First-principles data

| compound | symmetry | system | method | remark | surface energy [J m-2] |
|---|---|---|---|---|---|
| rhombohedral strontium hexafluorogermanate | No. 166 | (11-20)-oriented surface, slab thickness = 7.1 Å | r2SCAN | - | 0.25 |
| L21 ZrPd$_2$In | - | (110)-oriented surface, slab thickness = 6.9 Å | r2SCAN | - | 1.42 |
| YRu4Sn6 | I-42m | (001) surface, 4.9 Å film | MACE-MPA-0 (machine-learned potential) | - | 1.15 |
| orthorhombic B3 C1 V3 | No. 63 | (001)-oriented surface, slab thickness = 5.9 Å | HSEsol | doubtful: it includes the strain energy of another functional's geometry | 3.99 |
| Sr2AuN | P21/m | (010) surface, 7.8 Å film | r2SCAN | - | 0.52 |
| cubic Al1 Mg1 Ni1 Ru1 | No. 216 | (110)-oriented surface, slab thickness = 12.6 Å | r2SCAN+rVV10 | - | 2.25 |
| cubic Co8 N1 | No. 225 | (111)-oriented surface, slab thickness = 16.4 Å | PBEsol | - | 2.58 |
| Sc2RuPd | P4/mmm | (110) surface, 9.1 Å film | LDA (VWN) | doubtful: it includes the strain energy of another functional's geometry | 1.97 |
| RbNaSe | P4/nmm | (100) surface, 7.2 Å film | r2SCAN | - | 0.40 |
| rhombohedral Au1 Cu2 Sn3 | No. 148 | (11-20)-oriented surface, slab thickness = 7.3 Å | PET-OMat-S (machine-learned potential) | - | 0.63 |
| ZrS2 | Fd-3m | (001) surface, 5.1 Å film | HISS | doubtful: it includes the strain energy of another functional's geometry | 0.55 |
| orthorhombic Fr1 Na2 P1 | No. 59 | (100)-oriented surface, slab thickness = 5.0 Å | r2SCAN | - | 0.30 |
| tetragonal Pd2 Sc3 Zn1 | No. 123 | (110)-oriented surface, slab thickness = 9.3 Å | LDA | doubtful: it includes the strain energy of another functional's geometry | 1.63 |
| hexagonal Ge2 Mg4 Pd1 Pt1 | No. 187 | (11-20)-oriented surface, slab thickness = 8.8 Å | r2SCAN+SOC | doubtful: it includes the strain energy of another functional's geometry | 0.94 |
| trirutile-type nickel antimonate | - | (100)-oriented surface, slab thickness = 9.3 Å | HSE06 | - | 1.34 |
| rhombohedral potassium hexafluoroplatinate(V) | No. 166 | (11-20)-oriented surface, slab thickness = 7.6 Å | r2SCAN+D3(BJ)+SOC | - | 0.18 |
| tetragonal ordered HgSe$_{0.5}$Te$_{0.5}$ | No. 122 | (110)-oriented surface, slab thickness = 4.5 Å | WC | doubtful: it includes the strain energy of another functional's geometry | 0.21 |
| trigonal Ag1 Co2 | No. 164 | (10-10)-oriented surface, slab thickness = 6.8 Å | SevenNet-0 (machine-learned potential) | - | 1.19 |
| RhPt2Cu8 | C2/m | (100) surface, 12.7 Å film | vdW-DF-C09 | doubtful: it includes the strain energy of another functional's geometry | 2.67 |
| orthorhombic Al2 Ge1 O5 | No. 63 | (001)-oriented surface, slab thickness = 4.7 Å | vdW-DF3-opt2 | doubtful: it includes the strain energy of another functional's geometry | 1.90 |
| orthorhombic Ba1 La1 N1 O1 | No. 29 | (010)-oriented surface, slab thickness = 8.6 Å | SevenNet-0 (machine-learned potential) | - | 0.28 |
| tetragonal Rh3 Ru1 | No. 139 | (100)-oriented surface, slab thickness = 3.8 Å | PET-OMAD-S (machine-learned potential) | - | 2.60 |
| orthorhombic Cu5 Pd4 | No. 71 | (001)-oriented surface, slab thickness = 10.6 Å | LDA | doubtful: it includes the strain energy of another functional's geometry | 2.10 |
| monoclinic Au2 Ba8 P1 | No. 12 | (001)-oriented surface, slab thickness = 14.8 Å | HSE06 | doubtful: it includes the strain energy of another functional's geometry | 0.32 |